Simulation summary

Crystal & Space group & Theory & m$_h$* (harmonic average over directions) [m₀] \\
\hline
ordered GeS$_{1.5}$Se$_{0.5}$ & No. 6 & r2SCAN+rVV10 & 0.497 \\